Calculated properties

aqueous conversion of [VO2(C3H2O4)(H2O)]⁻ (distorted trigonal bipyramidal, singlet, ligand bound by 2 carboxyl O) to [VO2(C3H3O4)(OH)]⁻ (tetrahedral, singlet, ligand bound by 1 carboxyl O, protonated at carboxyl O), balanced by liquid water; ligand, in any protonation state: malonate; r2SCAN-D4/SMD//B3LYP-D4 with no outer waters (remark: not checked against measurements); standard Gibbs energy change at 25 °C -1.0 kJ/mol
aqueous conversion of [Ba(HO2)(OH)(H2O)6] (distorted dodecahedral, singlet, ligand bound by 1 O, protonated at O) to [Ba(HO2)(OH)(H2O)5] (capped trigonal prismatic, singlet, ligand bound by 1 O, protonated at O), balanced by liquid water; ligand, in any protonation state: peroxide; LC-ωPBE-D3(BJ)/SMD//B3LYP-D4 with no outer waters (remark: not checked against measurements); standard Gibbs energy change at 25 °C 4.7 kJ/mol
aqueous conversion of [Co(C2H4NO2)(OH)(H2O)3] (octahedral, quartet, ligand bound by 1 amine N and 1 carboxyl O) to [Co(C2H4NO2)(OH)(H2O)] (tetrahedral, quartet, ligand bound by 1 amine N and 1 carboxyl O), balanced by liquid water; ligand, in any protonation state: glycinate; PBE0-D3(BJ)/SMD//B3LYP-D4 with no outer waters (remark: not checked against measurements); standard Gibbs energy change at 25 °C -8.6 kJ/mol
aqueous conversion of [Ti(C7H5O2)(OH)3(H2O)2] (distorted octahedral, singlet, ligand bound by 1 carboxyl O) to [Ti(C7H5O2)(OH)3(H2O)] (octahedral, singlet, ligand bound by 2 carboxyl O), balanced by liquid water; ligand, in any protonation state: benzoate; r2SCAN-D4/SMD//B3LYP-D4 with no outer waters (remark: not checked against measurements); standard Gibbs energy change at 25 °C -4.7 kJ/mol
the aqueous conversion of [Sn(C6H6O7)(OH)2(H2O)2] (distorted octahedral, singlet, ligand bound by 1 alcohol O and 1 carboxyl O, protonated at carboxyl O ×2) to [Sn(C6H5O7)(OH)(H2O)2] (octahedral, singlet, ligand bound by 1 alcohol O and 2 carboxyl O, protonated at carboxyl O), balanced by liquid water; ligand, in any protonation state: citrate; LC-ωPBE-D3(BJ)/SMD//B3LYP-D4 with no outer waters (remark: not checked against measurements); standard Gibbs energy change at 25 °C -4.9 kJ/mol
the aqueous conversion of [Cu(HSO4)(H2O)5]⁺ (octahedral, doublet, ligand bound by 1 sulfuryl O, protonated at sulfuryl O) to [Cu(HSO4)(H2O)4]⁺ (square pyramidal, doublet, ligand bound by 1 sulfuryl O, protonated at sulfuryl O), balanced by liquid water; ligand, in any protonation state: sulfate; r2SCAN-D4/SMD//B3LYP-D4 with no outer waters (remark: not checked against measurements); standard Gibbs energy change at 25 °C 10.4 kJ/mol
aqueous conversion of [Au(C2H4NO2)(H2O)] (linear, singlet, ligand bound by 1 amine N) to [Au(C2H5NO2)(OH)] (linear, singlet, ligand bound by 1 amine N, protonated at carboxyl O), balanced by liquid water; ligand, in any protonation state: glycinate; LC-ωPBE-D3(BJ)/SMD//B3LYP-D4 with no outer waters (remark: not checked against measurements); standard Gibbs energy change at 25 °C 0.9 kJ/mol
reaction [SnCl(OH)3(H2O)2] (distorted octahedral, S = 0) → [SnCl(OH)3(H2O)] (trigonal bipyramidal, S = 0) in water, balanced by liquid water; ωB97M-V/SMD//B3LYP-D4 with no outer waters (remark: not checked against measurements); standard Gibbs energy change at 25 °C 4.6 kJ/mol